Within rev-vdW-DF2, Nb$_3$C$_2$ (R-3m) is found to have a net magnetization of 0.00 μB per atom.